According to DFT (PBEsol), disorder due to antisite defects in tetragonal Al3Nb (niobium trialuminide) [#139] (D0₂₂-type, Bragg-Williams order parameter 0.00, ordered: 1, random: 0) (remark: a cell changed shape, which a film might not allow) has an atomic RMSD from ideal lattice sites of 0.12 angstrom and a largest principal strain against the perfect crystal at equal volume (in any cell, uncertain by up to 2 points) of 8.2 %. At the DFT (PBEsol) level, randomly distributed O interstitials in orthorhombic TiSi (titanium monosilicide) [#62] (3.1 for every 100 atomic sites of the perfect crystal) shows an atomic RMSD from ideal lattice sites of 0.07 angstrom, a largest principal strain against the perfect crystal at equal volume (in any cell, uncertain by up to 2 points) of 0.8 %, an average CN (interstitial–Si) of 1.1 and an average CN (interstitial–Ti) of 3. According to DFT (PBEsol), randomly placed H atoms on C sites in WC [P-6m2] (2.9 per 100 lattice sites, or 6% of the C sites) has an atomic RMSD from ideal lattice sites of 0.03 angstrom and a largest principal strain against the perfect crystal at equal volume (in any cell, uncertain by up to 2 points) of 0.4 %. According to DFT (PBEsol), randomly placed Si atoms on Ti sites in TiSi2 [Fddd] (2.9 per 100 lattice sites, or 9% of the Ti sites) has an atomic RMSD from ideal lattice sites of 0.10 angstrom and a largest principal strain against the perfect crystal at equal volume (in any cell, uncertain by up to 2 points) of 0.9 %.